Computed values

Compound; Symmetry; System; Functional; Remark; Result
GaScYN3; #44; -; PBEsol; -; hole eff. mass (directional harmonic avg.) 0.591 m0
ordered Sn0.5Si0.5O2; #186; -; PBEsol; doubtful; hole eff. mass (directional harmonic avg.) 2.757 m0
GaTaC2; P63mc; -; revTPSS; -; hole eff. mass (directional harmonic avg.) 2.815 m0
SnCdO3; #12; biaxially strained by +2% in the (010) plane, cell otherwise fixed; PBEsol; doubtful: the gap is so narrow that the bands may be inverted; hole eff. mass (directional harmonic avg.) 4.164 m0
HfSiO4; F-43m; -; GLLB-SC; doubtful; hole eff. mass (directional harmonic avg.) 2.614 m0
GaSBr; -; isolated sheet, keeping the CrSBr lattice; PBE; -; hole eff. mass (directional harmonic avg.) 0.433 m0
Ti3CaBa2O9; #38; biaxially strained by +1.5% in the (001) plane, cell otherwise fixed; PBE; -; "hole eff. mass (directional harmonic avg.) 1.364 m0; strain energy per atom 5.672 meV atom⁻¹; ⟨σ_∥⟩ (tension positive) 4.681 GPa"
TiZrPb2O6; #25; +2.4% isotropic strain within the (010) plane; PBE; doubtful; hole eff. mass (directional harmonic avg.) 0.600 m0
InBi2SbS6; #160; -; rVV10; -; hole eff. mass (directional harmonic avg.) 0.701 m0
CdZn3O4; Pm; -1.5% biaxial strain in the (001) plane; PBE; -; "hole eff. mass (directional harmonic avg.) 0.227 m0; strain energy per atom 2.883 meV atom⁻¹; ⟨σ_∥⟩ (tension positive) -2.203 GPa"
Li4SiGeO6; #8; uniaxial strain ∥ [001]: +1.2%; PBEsol; -; "hole eff. mass (directional harmonic avg.) 2.740 m0; strain energy per atom 0.396 meV atom⁻¹; axial stress under uniaxial loading (tensile positive) 1.335 GPa"
Ti2SrBaO6; #225; uniaxial strain ∥ [111]: -1.5%; PBEsol; -; "hole eff. mass (directional harmonic avg.) 1.139 m0; strain energy per atom 2.613 meV atom⁻¹; axial stress under uniaxial loading (tensile positive) -4.567 GPa"
Sn3Sr2BaO9; #123; -; r2SCAN+rVV10; doubtful; hole eff. mass (directional harmonic avg.) 1.110 m0
Cr4BiLiO8; #119; uniaxial strain ∥ [100]: +1.2%; PBEsol; doubtful; hole eff. mass (directional harmonic avg.) 1.934 m0
AlInSc2N4; #160; -; PBE; -; hole eff. mass (directional harmonic avg.) 0.611 m0
Na2SiMoO6; R-3; -; PBE; doubtful; hole eff. mass (directional harmonic avg.) 1.706 m0
BaLaBiH8; C2; -; PBEsol; -; hole eff. mass (directional harmonic avg.) 0.379 m0
Bi5SbTe9; -; isolated sheet; r2SCAN+rVV10; -; hole eff. mass (directional harmonic avg.) 0.952 m0
Ge2SiN4; #11; biaxially strained by +3% in the (001) plane, cell otherwise fixed; PBE; -; "hole eff. mass (directional harmonic avg.) 1.281 m0; ⟨σ_∥⟩ (tension positive) 12.18 GPa"
WCaBa2O6; #87; biaxially strained by +2.4% in the (110) plane, cell otherwise fixed; PBE; doubtful; hole eff. mass (directional harmonic avg.) 2.501 m0
K2Se3; #36; -2% isotropic strain within the (010) plane; PBE; -; "hole eff. mass (directional harmonic avg.) 1.474 m0; strain energy per atom 3.027 meV atom⁻¹; ⟨σ_∥⟩ (tension positive) -0.648 GPa"
Pb2Na2Cl3I3; #115; at a pressure of 0.5 GPa; PBE; -; hole eff. mass (directional harmonic avg.) 0.614 m0
SnZn3O4; P3m1; -; LDA; doubtful: the gap is so narrow that the bands may be inverted; hole eff. mass (directional harmonic avg.) 0.966 m0
GaIn3Se3S; -; isolated sheet, strained +1.5% along both in-plane axes; MS2; doubtful; hole eff. mass (directional harmonic avg.) 3.011 m0